Calculated properties

NbW5 [Cmmm], interstitial B by r²SCAN -> B–host binding energy for a single guest atom -1.53 eV, partial atomic volume of a single added B atom 10.6 Å³, difference in total cell magnetic moment (with minus without one interstitial B atom) 0.00 Bohr magnetons
GeAsTe2 [P4/mmm], interstitial B by r²SCAN+rVV10 -> B–host binding energy for a single guest atom -0.98 eV, partial atomic volume of a single added B atom 61.6 Å³, difference in total cell magnetic moment (with minus without one interstitial B atom) 0.00 Bohr magnetons
Nb2C [No. 62], interstitial B (B_i) by r²SCAN -> B–host binding energy for a single guest atom 0.50 eV, partial atomic volume of a single added B atom 5.8 Å³, difference in total cell magnetic moment (with minus without one interstitial B atom) 0.00 Bohr magnetons
ZrTa2C [No. 65], interstitial B (B_i) by r²SCAN -> B–host binding energy for a single guest atom 0.14 eV, partial atomic volume of a single added B atom 9.2 Å³, difference in total cell magnetic moment (with minus without one interstitial B atom) 0.00 Bohr magnetons